Computed values

SnLiAs (101̄1) surface (R3̄m), 7.2 Å film | GGA-PBEsol | average distance from each atom to its closest neighbor: 2.637 Å | slab thickness d between the centres of the outermost atoms: 5.521 Å | shortest interatomic distance d_min: 2.561 Å
NbAu4, (0001) film, about 12 Å thick ({111} on the underlying cubic axes), with Ni for the outermost Au | GGA-PBEsol | average distance from each atom to its closest neighbor: 2.678 Å | distance between the outermost atomic planes: 8.743 Å | distance from a substituted site to the nearest host atom in the film: 2.629 Å
PdSe (R3m), (11-20) surface, 21.2 Å film | r²SCAN | average distance from each atom to its closest neighbor: 2.522 Å | slab thickness d between the centres of the outermost atoms: 19.85 Å | shortest interatomic distance d_min: 2.483 Å
ZnHgSSe (112̄0) surface (R3m), 8.1 Å film | r²SCAN | average distance from each atom to its closest neighbor: 2.394 Å | slab thickness d between the centres of the outermost atoms: 7.055 Å | shortest interatomic distance d_min: 2.291 Å
half-Heusler lithium zinc arsenide (110) surface, 4.2 Å film | HSE | average distance from each atom to its closest neighbor: 2.486 Å | slab thickness d between the centres of the outermost atoms: 2.497 Å | shortest interatomic distance d_min: 2.429 Å
Al₂NiPtCo₂ (110) surface (P4mm), 5.9 Å film | r²SCAN | average distance from each atom to its closest neighbor: 2.443 Å | slab thickness d between the centres of the outermost atoms: 4.219 Å | shortest interatomic distance d_min: 2.369 Å
MgRb₂Cl₂I₂ (100) surface (I4/mmm), 5.1 Å film | HSE | average distance from each atom to its closest neighbor: 2.800 Å | slab thickness d between the centres of the outermost atoms: 3.136 Å | shortest interatomic distance d_min: 2.391 Å
Hf₃S₄SeTe (Cm), 2D sheet, 2 layers | HSE06+D3 | average distance from each atom to its closest neighbor: 2.575 Å | distance between the outermost atomic planes: 9.722 Å | average interlayer spacing: 6.386 Å